[HSE06] Si on Ga's site with added H near the interface of Si3N4 on the polar faces of Al0.25Ga0.75N, 3.2 Å into the Al0.25Ga0.75N from interface 1, the metal face, (0001), of Al0.25Ga0.75N against Si3N4 (remark: one site in one model; the passivant doesn't stay bonded at the defect; its depth differs with its charge; this method missed its lab check): isotropic Ga-69 hyperfine coupling constant of the atom with the largest spin density, charge state +1 = 2611.0 MHz
[HSE06] As vacancy in the interface region of Al₂O₃ on As-terminated GaAs(001), 6.5 Å into the GaAs from interface 1, the upper As-terminated (001) face of GaAs against Al2O3, at a site bonded to 4 Ga (remark: one site in one model; this method missed its lab check): isotropic Ga-69 hyperfine coupling constant of the atom with the largest spin density, charge state +2 = 725.7 MHz